rev-vdW-DF2 predicts that the reaction AlCpI2* → AlCpI* + I* on Al/Cu-terminated θ-CuAl2(101) has a Al-I distance in the transition state (breaking bond) of 3.15 Å, a magnitude of the transition state's imaginary frequency (rigid slab) of 42 cm-1, a net Bader charge on the adsorbate in the transition state of -0.34 e and a zero-point correction to the forward barrier of -0.01 eV.
rev-vdW-DF2 gives the reaction AlCpI2* → AlCpI* + I* on Al-terminated NiAl(100) a Al-I distance in the transition state (breaking bond) of 3.68 Å, a magnitude of the transition state's imaginary frequency (rigid slab) of 18 cm-1, a net Bader charge on the adsorbate in the transition state of -3.19 e and a zero-point correction to the forward barrier of -0.01 eV.